Simulation summary

gaseous Se(tBu)2 (name: bis(tert-butyl)selenium) was studied in PBE0-D3(BJ)//ωB97X-D3(BJ) (remark: not checked against measurements), where its ionization energy (adiabatic) equals 7.53 eV.
Within ωB97M-V//ωB97X-D3(BJ), gaseous SMe (name: methanethiyl radical) (remark: not checked against measurements) is found to have an IE_ad (rearranged cation structure) of 7.86 eV.
Within B2GP-PLYP-D3(BJ)//ωB97X-D3(BJ), gaseous Ni(dmae)2 (name: bis(2-dimethylaminoethoxo)nickel) (remark: not checked against measurements) is found to have an ionization energy (adiabatic) of 6.31 eV, an adiabatic EA of 0.46 eV and a VDE (anion) of 0.98 eV.
gaseous Ni(allyl)(hfac) (name: (allyl)(hexafluoroacetylacetonato)nickel) was studied in B2GP-PLYP-D3(BJ)//ωB97X-D3(BJ) (remark: not checked against measurements), where its IE_ad (rearranged cation structure) equals 8.24 eV, its VEA equals 0.67 eV, its adiabatic EA equals 1.15 eV and its VDE (anion) equals 1.41 eV.
Within ωB97M-V//ωB97X-D3(BJ), gaseous YPhCl (name: chloro(phenyl)yttrium) (remark: not checked against measurements) is found to have an ionization energy (adiabatic) of 5.78 eV.
gaseous AsCl2(OiPr) (name: dichloro(isopropoxy)arsine) was studied in CCSD(T)//ωB97X-D3(BJ) (remark: not checked against measurements; the ion is at best metastable), where its ionization energy (adiabatic) equals 9.76 eV.